Calculated properties

RuCoSi2 (P21) by PET-OMat-S (machine-learned potential) => formation enthalpy -0.59 eV per atom
tetragonal Na₃AsSe₄ (P-42₁c) by DFT-PBE => formation enthalpy -0.70 eV per atom
Na3YIn2S6 (C2/m) by PET-OMAD-S (machine-learned potential) => formation enthalpy -1.22 eV per atom
CuNiSeS (P3m1) by DFT-PBE (remark: doubtful: it includes the strain energy of another functional's geometry) => formation enthalpy -0.14 eV per atom
C40 TaGe₂ by rev-vdW-DF2 (remark: doubtful: it includes the strain energy of another functional's geometry) => formation enthalpy -0.24 eV per atom
monoclinic ordered Ga₀.₅Al₀.₅Sb₀.₇₅As₀.₂₅ (Cm) by PW91 (remark: doubtful: it includes the strain energy of another functional's geometry) => formation enthalpy -0.23 eV per atom
romarchite (SnO), nanosheet, layer count 1 by DFT (LDA) => formation enthalpy -1.28 eV per atom
orthorhombic HfSnSi₂O₈ (Imm2) by DFT-PBE (remark: doubtful: it includes the strain energy of another functional's geometry) => formation enthalpy -2.40 eV per atom
monoclinic CdFeCl₄ (C2/m), nanosheet, layer count 1 by rev-vdW-DF2 => formation enthalpy -0.95 eV per atom
hexagonal TaP (P-6m2) by RPBE (remark: doubtful: it includes the strain energy of another functional's geometry) => formation enthalpy -0.89 eV per atom
monoclinic In₂Ga₄N₃As₃ (Cm) by optB88-vdW => formation enthalpy -0.11 eV per atom
rhombohedral ordered K₀.₅Na₀.₅Pd₂O₃ (R3m) by SCAN (remark: doubtful: it includes the strain energy of another functional's geometry) => formation enthalpy -0.98 eV per atom
hexagonal LuSc₇Te (P-6) by DFT-PBE => formation enthalpy -0.27 eV per atom
tetragonal Ta₂Mo₂CN (I-4m2) by DFT-PBE (remark: doubtful: it includes the strain energy of another functional's geometry) => formation enthalpy -0.50 eV per atom
orthorhombic CdAlCrS₄ (Imma) by PET-OMat-S (machine-learned potential) => formation enthalpy -0.84 eV per atom
CoNiSi4 (C2/m) by DFT (LDA) (remark: doubtful: it includes the strain energy of another functional's geometry) => formation enthalpy -0.49 eV per atom
Cd6SeS2Te3 (P31m) by DFT-PBE => formation enthalpy -0.59 eV per atom
monoclinic ordered Hf₀.₅Zr₀.₅Cl₄ (P2) by DFT (LDA) (remark: doubtful: it includes the strain energy of another functional's geometry) => formation enthalpy -2.02 eV per atom
hexagonal In₂Bi (P-6m2) by DFT (LDA) (remark: doubtful: it includes the strain energy of another functional's geometry) => formation enthalpy 0.03 eV per atom
monoclinic ordered Hf₀.₅Ti₀.₅SSe (Pm) by r²SCAN+rVV10 (remark: doubtful: it includes the strain energy of another functional's geometry) => formation enthalpy -1.56 eV per atom
hexagonal La₂Zn₆PbSi₃ (P-6m2) by PET-OMat-S (machine-learned potential) => formation enthalpy -0.11 eV per atom
rhombohedral SnBiSbTe₄ (R3m), nanosheet, layer count 1 by DFT (LDA) => formation enthalpy -0.16 eV per atom
CaMgGe (F-43m) by WC (remark: doubtful: it includes the strain energy of another functional's geometry) => formation enthalpy -0.56 eV per atom
orthorhombic NiGe (Pmmn) by PET-OMat-S (machine-learned potential) => formation enthalpy -0.21 eV per atom